Calculated properties

Within SevenNet-l3i5 (machine-learned potential), LuYLa2O6 (space group P3m1) (biaxially strained by -3% in the (0001) plane) is found to have a strain energy of 20.81 meV/atom and an average in-plane stress (σxx + σyy)/2 (tensile > 0) of -7.726 GPa.
Within MACE-MPA-0 (machine-learned potential), Mg2CdZn3O6 (space group Cm) (+1% biaxial strain in the (001) plane, other dimensions held) is found to have a strain energy of 1.896 meV/atom and an average in-plane stress (σxx + σyy)/2 (tensile > 0) of 2.276 GPa.
Within PET-OMat-S (machine-learned potential), Fe3Mn (space group Pmm2) (biaxially strained by -0.8% in the (010) plane) is found to have a strain energy of 2.546 meV/atom and an average in-plane stress (σxx + σyy)/2 (tensile > 0) of -5.042 GPa.
Within DFT-PBE, an ultrathin sheet of tungsten(IV) sulfide (-1% in-plane biaxial strain) is found to have a strain energy of 3.478 meV/atom and a mean normal membrane stress (tension positive) of -1.837 N/m.
Within rigid-ion Morse (force field), ZnMgSi2O6 (space group R3) (biaxially strained by +0.5% in the (10-10) plane) is found to have a strain energy of 0.510 meV/atom and an average in-plane stress (σxx + σyy)/2 (tensile > 0) of 1.682 GPa.
Fe2Mn (space group C2/m) (uniaxial [001] strain of +2.4%, laterally clamped) was studied in MACE-MPA-0 (machine-learned potential), where its strain energy equals 4.934 meV/atom and its axial stress under uniaxial loading (tensile positive) equals 5.764 GPa.
rhombohedral dibismuth triselenide (space group R-3m) ((0001) biaxial strain, ε∥ = +3%, ε⊥ = 0) was studied in PET-OMat-S+D3(BJ) (machine-learned potential), where its strain energy equals 15.65 meV/atom and its average in-plane stress (σxx + σyy)/2 (tensile > 0) equals 2.720 GPa.
WO3 (space group Pm-3m) (+2% biaxial strain in the (110) plane) was studied in DFT-PBEsol, where its strain energy equals 14.30 meV/atom and its average in-plane stress (σxx + σyy)/2 (tensile > 0) equals 8.341 GPa.
Ni3Pt2Co4Fe5 (space group P4mm) (uniaxially strained by +1.5% along [001]) was studied in EAM (force field), where its strain energy equals 0.631 meV/atom and its axial stress under uniaxial loading (tensile positive) equals 1.185 GPa.
Within CHGNet 0.3.0 (machine-learned potential), Pt3Fe (space group P4/mmm) ((001) biaxial strain, ε∥ = +2.25%, ε⊥ = 0) is found to have a strain energy of 16.63 meV/atom and an average in-plane stress (σxx + σyy)/2 (tensile > 0) of 7.365 GPa.
Within DFT-PBE, PbBiO2Cl (space group Cmcm) (+2.25% shear strain between [010] and [001]) is found to have a strain energy of 0.313 meV/atom and a shear component of the stress tensor of 0.225 GPa.
Within DFT-PBEsol, Sc4Se3Te3 (space group C2) (+3.6% shear, axes [010] and [001]) is found to have a strain energy of 2.720 meV/atom and a shear component of the stress tensor of 0.959 GPa.
Within DFT (LDA), AlGaCu3Ce (space group P2/m) (biaxially strained by +1.2% in the (010) plane) is found to have a strain energy of 2.951 meV/atom and an average in-plane stress (σxx + σyy)/2 (tensile > 0) of 2.493 GPa.
Fe3LaSi2 (space group P6/mmm) (biaxially strained by +2.4% in the (0001) plane) was studied in MACE-MPA-0 (machine-learned potential), where its strain energy equals 10.47 meV/atom and its average in-plane stress (σxx + σyy)/2 (tensile > 0) equals 4.183 GPa.
V3AlO6 (space group R3) (uniaxially strained by +2.4% along [0001]) was studied in SevenNet-0 (machine-learned potential), where its strain energy equals 2.882 meV/atom and its axial stress under uniaxial loading (tensile positive) equals 3.831 GPa.
GeSi4C4Sn (space group P3m1) ((10-10) biaxial strain, ε∥ = +2%, ε⊥ = 0) was studied in DFT (r2SCAN) (remark: doubtful), where its strain energy equals 12.90 meV/atom.
Within PET-OMat-S (machine-learned potential), Co4YCeSi4 (space group C2/m) (biaxially strained by +1% in the (001) plane) is found to have a strain energy of 2.452 meV/atom and an average in-plane stress (σxx + σyy)/2 (tensile > 0) of 2.587 GPa.
Within PET-OMAD-S (machine-learned potential), silicon(IV) oxide (space group P6422) (biaxially strained by -1.6% in the (0001) plane) is found to have a strain energy of 2.990 meV/atom and an average in-plane stress (σxx + σyy)/2 (tensile > 0) of -2.147 GPa.
Within PET-OMat-S (machine-learned potential), NiIrRu2 (space group Pmm2) (uniaxially strained by +1% along [100]) is found to have a strain energy of 1.423 meV/atom and an axial stress under uniaxial loading (tensile positive) of 3.366 GPa.
AlTi3HfN3 (space group P-3m1) (uniaxially strained by +0.5% along [0001]) was studied in DFT (LDA), where its strain energy equals 0.240 meV/atom and its axial stress under uniaxial loading (tensile positive) equals 1.743 GPa.
Within DFT-PBE, In5P4As (space group R3m) ((0001) biaxial strain, ε∥ = +3%, ε⊥ = 0) is found to have a strain energy of 19.45 meV/atom and an average in-plane stress (σxx + σyy)/2 (tensile > 0) of 3.589 GPa.
Within SevenNet-0 (machine-learned potential), ZrNbO4 (space group P-4m2) ((001) biaxial strain, ε∥ = +2.4%, ε⊥ = 0) is found to have a strain energy of 17.86 meV/atom and an average in-plane stress (σxx + σyy)/2 (tensile > 0) of 10.01 GPa.
K2NaCl3 (space group P-3m1) (-0.75% biaxial strain in the (0001) plane) was studied in DFT-PBE, where its strain energy equals 0.665 meV/atom and its average in-plane stress (σxx + σyy)/2 (tensile > 0) equals -0.240 GPa.
Sb2Se2Te (space group R3m) (+1% biaxial strain in the (0001) plane) was studied in PBE+D3, where its strain energy equals 1.428 meV/atom and its average in-plane stress (σxx + σyy)/2 (tensile > 0) equals 0.796 GPa.